Simulation summary

A neutral tin monovacancy (V_Sn) in SnY2C [R-3m, #166] (calculated in a cell of 28 atoms) was studied in r2SCAN meta-GGA, where its DOS within ~0.4 eV of EF equals 0.320 states/eV per atom.

Sn4NbTa [I422, #97] was studied in r2SCAN+rVV10, where its DOS within ~0.4 eV of EF equals 0.526 states/eV per atom and its enthalpy of mixing ΔH_mix from the I4/mcm end members TaSn2 and NbSn2 equals -0.937 meV/atom.

The (001) surface of UB2C [Pmma] (4.1 Å film) was studied in DFT (PBEsol), where its surface energy σ equals 3.36 J/m^2.

Within SG4, a carbon substitutional on silicon (C_Si) in alpha-cristobalite silica [P41212, #92] (1/16 substitution) is found to have a theoretical largest energy gap near the Fermi level of 5.684 eV and a theoretical E_LUMO − E_HOMO of 5.684 eV. Experimentally, undoped SiO2 (phase not stated) has a band gap of 8.8 eV.

Within PET-MAD-S 1.6 (machine-learned potential), a neutral scandium monovacancy (V_Sc) in Zn4RhSc [F-43m, #216] (24-atom supercell, elemental reference states) is found to have an E_form of 2.83 eV.

Within r2SCAN meta-GGA, Pd5YMgAsP [P4mm, #99] is found to have a bulk modulus B0 of 137 GPa.

A neutral silicon monovacancy (V_Si) in Fe2CaSiP [I4mm, #107] (calculated in a cell of 25 atoms) was studied in PBEsol+DMFT (remark: doubtful: the result may owe much to the strain of another method's geometry), where its long-time d-shell moment in the paramagnet (maximum over sites) equals 1.528 μ_B and its maximum instantaneous local moment of a d shell equals 2.166 μ_B.

Ge5Si2C [Cmm2] was studied in DFT-LDA (remark: doubtful), where its DOS within ~0.4 eV of EF equals 0.105 states/eV per atom.

VNb4TaN6 [R3, #146] was studied in r2SCAN+rVV10, where its DOS within ~0.4 eV of EF equals 0.209 states/eV per atom.

Within r2SCAN meta-GGA, N substituting for Ge (site 2 of 5) in Ge5Si [P21] (1 in 20) is found to have a ΔE_sub of 1.50 eV.

A neutral scandium monovacancy (V_Sc) in GaAg2ScS4 [I-4, #82] (32-atom supercell, elemental reference states) was studied in HSE06 hybrid DFT (remark: doubtful: it includes the strain energy of another functional's geometry), where its E_form equals 8.57 eV.

Within MACE-MPA-0 (machine-learned potential), Cu2LuLaO5 [Cm, #8] is found to have an average volume per atom of 13.1 Å^3/atom.

Within r2SCAN meta-GGA, a tin substitutional on aluminum (Sn_Al) in Al2GaY [P4/mmm, #123] (1/16 substitution) is found to have a DOS within ~0.4 eV of EF of 0.329 states/eV per atom.

the ZnV4C2S (11-20) surface [P-6m2, #187] (7.5 Å thin film) was studied in DFT (PBEsol), where its theoretical band gap equals 0.00 eV.

Within vdW-DF3-opt2, a neutral strontium monovacancy (V_Sr) in RhPdSrGe2 [P4/nmm, #129] (30-atom supercell, elemental reference states) (remark: doubtful: it includes the strain energy of another functional's geometry) is found to have an E_form of 3.70 eV.

Within DFT (PBEsol), Hf2Ni4ZnIn [P-3m1] is found to have a DOS within ~0.2 eV of EF of 0.682 states/eV per atom, a VRH shear modulus G of 55.81 GPa, a Hill Young's modulus EH of 150.2 GPa, a C11 of 240.5 GPa, a C12 of 137.0 GPa and a C13 of 116.3 GPa.

Within DFT (PBEsol), the CuNiRu (010) surface [Imm2, #44] (9.0 Å thin film) is found to have a magnetic moment of 0.33 μ_B/atom.

A neutral beryllium-on-zinc antisite (Be_Zn) (site 3 of 6) in Zn6PbBeS8 [Cm, #8] (32-atom supercell, elemental reference states) was studied in PET-MAD-S 1.6+D3(BJ) (machine-learned potential), where its E_form equals -0.31 eV.

Within HSE12, YTiGe [I4/mmm] is found to have a magnetic moment of 0.66 μ_B/atom.

Within r2SCAN meta-GGA, a tungsten substitutional on zirconium (W_Zr) in zirconium vanadate (ZrV2O7) [Pa-3, #205] (1/4 substitution) is found to have a theoretical E_LUMO − E_HOMO of 0.000 eV.

A cadmium substitutional on gallium (Cd_Ga) in GaNbZr [I4/mmm, #139] (1/10 substitution) was studied in DFT (PBEsol), where its ΔE_sub equals 1.89 eV.

Within r2SCAN meta-GGA, a neutral Se vacancy (4-fold site) in Ag4Sn3Se8 [R-3m] (30-atom cell) is found to have a mean outward NN displacement Δr around the defect of 0.032 Å and a maximum host-atom displacement Δr_max of 0.239 Å.

A hafnium substitutional on lanthanum (Hf_La) in LuLaCs2S4 [P-3m1, #164] (1/4 substitution) was studied in r2SCAN meta-GGA (remark: doubtful), where its M_tot per cell equals 0.333 μ_B and its largest on-site spin moment equals 0.063 μ_B.

NiSr2F6 [P-3m1, #164] was studied in DFT (PBEsol), where its formation energy per atom equals -3.12 eV/atom.

PtLa8As3Te4 [R-3m, #166] was studied in SCAN, where its DOS within ~0.4 eV of EF equals 0.599 states/eV per atom.

Ni6Rh3V2Ta [C2/m, #12] was studied in PET-OMat-S (machine-learned potential), where its bulk modulus B0 equals 219 GPa.

Cd4Sn2SeS7 [Pm] was studied in PET-MAD-S 1.6 (machine-learned potential), where its average volume per atom equals 27.2 Å^3/atom.

Within r2SCAN meta-GGA, Sn2Ge7C3 [Cm] is found to have a cell parameter a of 16.33 Å, a b of 3.732 Å and a c-axis length of 7.459 Å.

Within HISS+SOC, the CsHO (100) surface [Pnma, #62] (8.8 Å thin film) (remark: doubtful: it includes the strain energy of another functional's geometry) is found to have a surface energy σ of 0.20 J/m^2.

Within DFT-LDA, a (11-20) film of MgIr2Zn6 (about 7 Å thick ({10-10} on the underlying hexagonal axes), with In for the outermost Zn) is found to have a theoretical band gap of 0.00 eV.

Within MACE-MPA-0 (machine-learned potential), a selenium substitutional on phosphorus (Se_P) (site 1 of 2) in AlGaPSb [Pm, #6] (1/8 substitution) is found to have a ΔE_sub of 0.01 eV.

Within PET-OMat-S (machine-learned potential), GaAlCoIr2HfTi2 [I212121, #24] (remark: doubtful: it relaxed to a cell whose proportions differ from the given one's by over 8%) is found to have a VRH shear modulus G of 42.42 GPa, a Hill Young's modulus EH of 117.1 GPa, a highest Gamma-point phonon wavenumber of the calculated cell of 378.0 1/cm, an enthalpy of mixing ΔH_mix from the P-4m2 end members Ti2HfIr2CoAl2 and Ti2HfIr2CoGa2 of 0.527 meV/atom, a polycrystalline Poisson's ratio ν (Hill average) of 0.381 and an aggregate compressional wave velocity VP of 4.452 km s⁻¹.